First-principles data

Within r2SCAN+D3(BJ), the magnesium zinc aluminum nitride Mg₃Zn₃Al₄N₈ (No. 5) (remark: doubtful: it includes the strain energy of another functional's geometry) is found to have an energy of mixing from Mg3Al2N4 and Zn3Al2N4 in the C2/c structure of 18.38 meV/atom.